First-principles data

According to r2SCAN molecular dynamics, the recoil ejection of Cl from the surface of monoclinic ZrO₂(1̄11), initially bare, with O replaced by 2 Cl at 0.8 per nm² (kick along the outward normal to the Cl atom, which has 2 Cl-Zr bonds to the surface and lies 0.16 Å below the highest atom, 1.33 nm² cell at 0 K) (remark: not checked against measurements) has an outward kinetic energy left to the Cl once it has escaped (estimated after a recoil of 6.549 eV) of 0.37 eV and an outward kinetic energy left to the Cl once it has escaped (estimated after a recoil of 7.969 eV) of 1.87 eV. According to r2SCAN molecular dynamics, the recoil ejection of HfF from the surface of reconstruction of clean monoclinic HfO₂(001) in which 2 F were then put in place of O at 5.7 per nm² (kick along the outward normal to the group HfF as a whole, which has 3 Hf-O and 3 Hf-F bonds to the surface and whose Hf lies 1.69 Å below the highest atom, 1.06 nm² cell at 0 K, one trajectory after a recoil of 12.41 eV, the departing fragment being the kicked atoms with any ligands that hung on them, less any that have broken away) (remark: may be off, as the trajectory didn't conserve energy well) has a magnetic moment within the departing fragment's atomic spheres (at 183.32 fs) of 0.00 μB, a magnetic moment within the departing fragment's atomic spheres (at 240.32 fs) of 0.00 μB and a magnetic moment within the departing fragment's atomic spheres (at 306.18 fs) of 0.00 μB. At the r²SCAN level, an added carbon atom in amorphous Mo₂C (in one cell, at the highest saddle of the easiest endless path, with nearby atoms C 1.41, Mo 2.02, Mo 2.11, Mo 2.22, Mo 2.32, Mo 2.46 Å away) (remark: a learned potential made the glass) shows a Bader charge of C of -0.87 e, a rough partial volume of C of 12.5 Å³ and a largest displacement of a host atom (one of C) of 1.02 Å. At the HSE06 level, interstitial oxygen near the 4H-SiC(112̄0)/SiO₂ interface (1.7 Å into the 4H-SiC from interface 2, bonded to 3 Si at charge +2, bonded to 1 C + 1 Si at charge -2) (remark: one site in one model; a metastable level; includes a wider rearrangement of the stack; the defect moves or rebonds away from this site; this method missed its lab check) shows a transition level above valence band of 4H-SiC (+1/0) of 0.20 eV, a transition level below conduction band of 4H-SiC (+1/0) of 2.94 eV, a transition level above valence band of amorphous SiO2 (+1/0) of 2.31 eV and a transition level below conduction band of amorphous SiO2 (+1/0) of 5.16 eV. According to LDA, wurtzite GaN with Mg on 16.7% of the cation sites and Ta on 8.33% of the cation sites (stress-free, one quasi-random Ga36Mg8Ta4N48 cell, uniform polarization reversal through the layered hexagonal structure) (remark: the same calculation in r2SCAN+rVV10 missed its lab check; real films switch at far lower fields) has an intrinsic coercive field from the path's steepest slope (forward) of 31.3 MV/cm and an intrinsic coercive field from the path's steepest slope (backward) of 29.6 MV/cm. According to HSE06 on r2SCAN geometries, an O atom (neighbours Zn at 2.08 Å (which has 4 O), In at 2.08 Å (5 O), In at 2.15 Å (4 O), In at 2.25 Å (5 O); 3.57 Å from the defect) at an O vacancy holding one H (charge 0; as H on metal; the missing O was bonded to 1 In and 3 Zn; nearest metals Zn at 1.9 Å, Zn at 2.2 Å, Zn at 2.2 Å, In at 2.7 Å and Zn at 3.1 Å) in amorphous In-Zn-O with In:Zn = 1:5 (remark: a learned potential made the glass; it may ionize in a larger cell; this form is never the stable one in HSE06) has a net s spin on the atom (in its PAW sphere) of 0.008 electrons and a net p spin on the atom (in its PAW sphere) of 0.060 electrons. At the r²SCAN level, the Li_Al-C_N associate in 2H-aluminium nitride (charge -2, C3v symmetry, local vibrational mode: the only one, mostly of atoms other than the defect's C and Li, in a phonon gap) shows a share of the mode's kinetic energy (on a nearby N) of 0.16, a share of the mode's kinetic energy (on an N 2.00 Å from the defect's Li, the higher in share of 2 such) of 0.13, a share of the mode's kinetic energy (on a nearby Al) of 0.07, a share of the mode's kinetic energy (on an N 2.00 Å from the defect's Li, the lower in share of 2 such) of 0.06, a share of the mode's kinetic energy (on the defect's C) of 0.03 and a share of the mode's kinetic energy (on an N 1.99 Å from the defect's Li) of 0.03. At the optB88-vdW//rev-vdW-DF2 level, HCOO on the DMBD-covered Ru(0001) surface (1.3 DMBD nm⁻²) (1.59 nm² cell, dmbd: 2,3-dimethylbutadiene) (remark: the same calculation in rev-vdW-DF2 missed its lab check on clean surfaces; the clean surface's cell may differ in width) shows a change in adsorption energy from the clean surface (positive if weaker) of -0.11 eV. At the HSE06-D3(BJ)//r2SCAN+rVV10 level, the etch step (*Si)(*SiH)2Si• + Br2(g) → (*Si)(*SiH)2SiBr + Br(g) (the dangling bond taking Br from Br2) on Si(110), with one H on each top Si atom (1.25 nm² cell) (remark: not checked against measurements; without the halogen atom's spin-orbit coupling) shows a reaction energy (from the separated reactants to the separated products) of -1.48 eV and a reaction energy (from the separated reactants to the adsorbed products, before desorption) of -1.94 eV. According to r²SCAN, an O atom (bonded to 3 Ga; 3.51 Å from the defect) at an O vacancy holding one H (charge -1; as H on metal; the missing O was bonded to 2 Ga and 2 Zn; nearest metals Ga at 1.8 Å, Zn at 2.1 Å, Zn at 2.1 Å, Ga at 2.4 Å and Ga at 3.3 Å) in amorphous Ga-Zn-O with Ga:Zn = 2:1 (remark: such values missed their lab check; a learned potential made the glass; metals trap two of the electrons; includes a lasting rearrangement of the glass) has a quadrupole coupling C_Q of ¹⁷O of 6.33 MHz and a field-gradient asymmetry η of 0.11. According to PBEsol + harmonic transition-state theory on rescaled r2SCAN geometries and vibrations, H diffusing interstitially in hexagonal pentatitanium trisilicide (P6₃/mcm, no. 193) (no tunneling, in the fastest direction, along [001]) (remark: not checked against measurements) has a log10 of the diffusivity in m²/s (100 °C) of -12.4, a log10 of the diffusivity in m²/s (400 °C) of -9.6, a log10 of the diffusivity in m²/s (800 °C) of -8.4, an activation energy of diffusion (Arrhenius slope at 400 °C) of 0.44 eV and a log10 of the diffusion prefactor D0 in m²/s (400 °C) of -6.3. At the harmonic transition-state theory on optB88-vdW//rev-vdW-DF2 level, the reaction Ru(Me-amd)2(CO)2* → Ru(Me-amd)2(CO)* + CO* on Al-terminated RuAl(100) precovered with 14.9 Al per nm² (1.61 nm² cell, Me-amd: N,N'-dimethylacetamidinate) (remark: the same calculation in rev-vdW-DF2 missed its lab check on clean surfaces' barriers; the surface itself rearranges; the saddle has no imaginary mode on a rigid slab; the layer is metastable; an earlier saddle may be higher; may be too fast, as any rise to the separated fragments isn't counted) shows a log10 of the forward rate constant in s⁻¹ (200 °C) of 4.9, a log10 of the forward rate constant in s⁻¹ (300 °C) of 6.1 and a log10 of the forward rate constant in s⁻¹ (400 °C) of 6.9.